| formula | symmetry | case | method | remark | result |
|---|---|---|---|---|---|
| Si | - | complex formed by an interstitial nickel atom and substitutional zinc, lowest-energy configuration for each charge state | DD-r2SCAN | the spin is unsure | relaxation volume in charge state 0 4.5 Å3; biaxial strain coefficient of the formation energy, (001) plane, tensile strain positive, charge state q = 0 -35 meV/%; rate of change of the formation energy with uniaxial-stress tensile strain along [110], q = 0, lowest value over orientations -48 meV/%; dE_f/dε for uniaxial stress ∥ [110] (ε > 0 in tension, q = 0, max. over orientations) 15 meV/% |
| Zr4Al3 | P6/mmm | interstitial O next to a vacancy of Zr, vacancy on the 2e Zr site | DFT (r2SCAN) | - | relaxation volume in a 189-site supercell -2.8 Å3; distance from the point-defect atom to the closest zirconium atom 1.97 angstrom; d(O–vac) 1.80 angstrom |
| rutile GeO2 | - | vanadium substitutional on germanium, lowest-energy configuration for each charge state | DD-r2SCAN | not checked against measurements | relaxation volume in charge state +1 with the Fermi level at the valence band maximum 1.2 Å3; charge-state +1 relaxation volume, Fermi level pinned to the conduction band edge 9.5 Å3; gradient of formation energy against tensile biaxial strain, (001) plane, charge +1, p-type limit (EF at VBM) -44 meV/%; formation energy strain slope, uniaxial tension ∥ [100], q = +1, EF − E_VBM = 0 -11 meV/% |
| GaN | - | complex formed by an interstitial hydrogen atom and an indium substitutional on gallium, lowest-energy configuration for each charge state | hybrid DFT (HSE06) | not checked against measurements | relaxation volume in charge state -1 with the Fermi level at the valence band maximum 11.1 Å3; charge-state -1 relaxation volume, Fermi level pinned to the conduction band edge 5.0 Å3; gradient of formation energy against tensile biaxial strain, (001) plane, charge -1, p-type limit (EF at VBM) -157 meV/%; rate of change of the formation energy with uniaxial-stress tensile strain along [100], q = -1, Fermi energy at the valence band edge, lowest value over orientations -56 meV/%; strain coefficient of the formation energy (tension positive) for uniaxial loading along [100] with free lateral relaxation, most positive over orientations, charge -1, Fermi level at EV -48 meV/% |